Computed values

Formula	Space group	System	Theory	Remark	Log10 of the solubility in He atoms per host atom (100 °C)	Log10 of the solubility in He atoms per host atom (400 °C)	Log10 of the solubility in He atoms per host atom (800 °C)
Ta	P42/mnm	interstitial He, under 1 bar of He, if no compound forms	RPBE on rescaled r²SCAN geometries	not checked against measurements	-52.2	-31.8	-22.3
cubic aluminium	Fm-3m	bound vacancy–helium pair, vacancies in equilibrium, under 1 bar of He, if no compound forms	PBEsol on rescaled r²SCAN geometries	not checked against measurements	-29.4	-18.9	-14.0